Calculated properties

According to r2SCAN, polar o-Hf₀.₅Zr₀.₅O₂ with 6.25% of the cations replaced by Ca and 3.12% of the O sites left vacant as compensation (zero stress, single Hf₁₅Zr₁₅Ca₂O₆₂ SQS cell, homogeneous polarization switching with polar and spacer layers interchanged) (remark: not checked against measurements) has a polarization reversal barrier of 53.7 meV per formula unit, a total energy change on polarization reversal with the dopant configuration frozen of 42.1 meV per formula unit and a ferroelectric polarization Ps along c, half of the total reversal 2P_s of 42.6 μC/cm².